Computed values

compound  symmetry  case  theory  remark  result
ZrNb3C4  R-3m  neutral Zr vacancy, 32-atom cell, from the pure elements  BEEF-vdW  -  defect formation enthalpy ΔH$_{f}$ 6.20 eV
lithium bismuthide (Li$_{3}$Bi)  #63  -  PBEsol  -  volume per atom 20.5 Å^3/atom
MgCd3Te4  Amm2  Bi substituting for Cd (site 1 of 2), 16.7% Bi  PBEsol  doubtful: the moment doesn't fit the electron count, so bands are partly filled on this k-mesh  total magnetization of the cell 0.562 μB; largest atomic spin magnetic moment 0.183 μB
MoLa$_{2}$O$_{6}$  #14  Cr substitutional on Mo ($\mathrm{Cr_{Mo}}$), 1-in-4 replacement  r2SCAN  -  lattice parameter a 5.510 Å; lattice constant b 6.266 Å; length of lattice vector c 9.050 Å; average distance from the dopant site to its 6 nearest neighbors 1.830 Å; volumetric strain based on volume per atom -2.189 %
(10$\bar{1}$0)-oriented Zn$_{2}$MgF$_{6}$ surface  #162  t$_{film}$ = 13.3 Å  PBEsol  -  electron affinity χ 3.42 eV
ordered ZnS$_{0.75}$Te$_{0.25}$  #115  neutral Zn on the Te site ($\mathrm{Zn_{Te}}$), simulation box of 32 atoms  DD-r2SCANH  -  calculated max. energy gap near E$_{F}$ 1.585 eV; calculated energy separation between the highest filled and lowest empty states 1.585 eV
Ru$_{2}$LaSi$_{2}$N  #139  -  PBEsol  -  DOS near E$_{F}$ (about ±0.2 eV) 0.294 states/eV per atom
β-aluminum titanate  #63  Cr substitutional on Al ($\mathrm{Cr_{Al}}$), 25% Cr-doped  r2SCAN+rVV10  -  total magnetization of the cell 3 μB; largest atomic spin magnetic moment 2.457 μB